Q: What does r²SCAN give for C on Si's site with added H near the interface of SiO2 on Si0.75Ge0.25(001) strained to Si (3.5 Å from interface 1 on the Si0.75Ge0.25 side) (remark: one site in one model; not checked against measurements)?
A: The H binding energy (positive if bound) relative to interstitial H 8.3 Å into Si0.75Ge0.25, Fermi level at the Si0.75Ge0.25 VBM is 1.14 eV, the H trapping energy relative to the H interstitial 8.3 Å into Si0.75Ge0.25 (positive = bound), EF at the gap center of Si0.75Ge0.25 is 1.35 eV and the Eb (positive = bound) vs. H_i at 8.3 Å depth in Si0.75Ge0.25, EF = E_CBM of Si0.75Ge0.25 is 1.26 eV.